DFT results

According to r²SCAN+rVV10, Cmme Pb2OClF(010) on Fd-3m Si(100) has a shortest distance across of 2.19 Å and an interface dipole of -0.208 eV. At the r²SCAN+rVV10 level, tetragonal PtS(112) deposited on orthorhombic Sr2Si(001) shows a work of separation of 2.40 J/m², a shortest distance across of 2.27 Å and an interface dipole of 2.76 eV. At the r²SCAN+rVV10 with HSE06 band edges level, cubic AlP(110)/orthorhombic ScAlN2(010) [wurtzite (10-10)], fit 2 shows a valence offset (film less substrate) of 1.39 eV and a conduction offset (film less substrate) of -0.556 eV. According to r²SCAN+rVV10, Fm-3m Ag(110) on C2/m AlWO4(20-1) has a shortest distance across of 2.19 Å and an interface dipole of -1.35 eV. At the r²SCAN+rVV10 level, I41/a HfGeO4(001) on R-3m ScAlCO(01-12) shows a work of separation of 1.42 J/m², a shortest distance across of 1.79 Å and an interface dipole of 0.806 eV. At the r²SCAN+rVV10 with HSE06 band edges level, P63/m Ca5P3O12F(0001) on R-3m Sr3P2O8(0001) shows a valence offset (film less substrate) of -0.473 eV and a conduction offset (film less substrate) of -0.464 eV. According to r²SCAN+rVV10 with HSE06 band edges, orthorhombic Si2CN4(100)/cubic NaBr(110) has a valence offset (film less substrate) of 0.102 eV and a conduction offset (film less substrate) of 0.533 eV. According to r²SCAN+rVV10 with HSE06 band edges, rhombohedral AgScO2(01-12)/orthorhombic BaCl2(100) has a valence offset (film less substrate) of 1.94 eV and a conduction offset (film less substrate) of -0.785 eV. According to r²SCAN+rVV10, InGa4As4P (R3m) has a volume of 23.1 Å³/atom. At the r²SCAN+rVV10 level, FeB-type ZrGe(110) deposited on cubic MgSe(100) shows a shortest distance across of 2.79 Å and an interface dipole of -0.0174 eV. According to r²SCAN+rVV10, cubic ZrO2(111) deposited on scheelite HfGeO4(112) has a work of separation of 2.73 J/m², a shortest distance across of 1.81 Å and an interface dipole of -0.393 eV. At the r²SCAN+rVV10 with HSE06 band edges level, Pd(111) on Bi2O3(−101) shows an electron barrier of 1.88 eV.